Formula & Symmetry & System & Functional & Remark & Result \\
\hline
In₂SiGeO₇ & P2₁ & - & MACE-MPA-0+D3(BJ) (machine-learned potential) & - & shear modulus (VRH average) 53.12 GPa; E_VRH 139.7 GPa; maximum zone-centre phonon frequency ω_max of the modelled cell 1059 cm-1; Poisson's ratio (Hill) 0.315; aggregate compressional wave velocity VP 6.093 km/s; polycrystalline transverse sound velocity 3.169 km/s \\
Y2ZrScP2 & Immm & +1.6% biaxial strain in the (001) plane & GGA-PBEsol & without LO-TO splitting & highest Γ-point phonon frequency 270 cm-1 \\
Sc₃TiIr₄ & P4/mmm & - & SOGGA & - & density of electronic states g(E) within roughly 0.2 eV on either side of the Fermi level 0.441 states/eV per atom \\
TiRh2 & Cmmm & +1% biaxial strain in the (001) plane & BLYP & - & calculated energy band gap 0.00 eV \\
WV₂B₆ & P6/mmm & - & GGA-PBEsol & - & density of electronic states g(E) within roughly 0.2 eV on either side of the Fermi level 0.428 states/eV per atom; shear modulus (VRH average) 217.8 GPa; E_VRH 531.1 GPa; elastic stiffness constant C11 663.0 GPa; elastic stiffness constant C12 147.9 GPa; elastic stiffness constant C13 185.3 GPa \\
BaTeWO₆ & P3 & - & RS-DDH & - & calculated smallest valence-to-conduction band gap at the same k-point 5.043 eV \\
Li₂InAlSeS₃ & P1 & (001) plane strained biaxially by +1.6% & PET-MAD-S 1.6 (machine-learned potential) & without LO-TO splitting & highest Γ-point phonon frequency 429 cm-1 \\
Zr₂Nb₂CoIrSi₄ & C222 & - & LDA & - & density of electronic states g(E) within roughly 0.2 eV on either side of the Fermi level 0.967 states/eV per atom; near-EF spin polarization -7.04 %; highest spin moment of any atom 0.731 Bohr magnetons \\
In₂GaAlAs₃P & Cm & (001) plane strained biaxially by -2% & MACE-MPA-0+D3(BJ) (machine-learned potential) & - & wavenumber of the lowest-lying optical phonon at the Brillouin zone centre (negative if imaginary) 51.33 cm-1 \\
LaOs₂Al₂B & P4/mmm & - & MACE-MPA-0 (machine-learned potential) & - & average volume per atom 16.9 Å^3/atom \\
Al₃AsSb₂ & Pmm2 & - & r²SCAN & - & enthalpy of formation -0.36 eV/atom \\
TaH (tantalum monohydride) & Cccm & - & r²SCAN & - & resistivity ρ at 300 K 8.5 μΩ·cm \\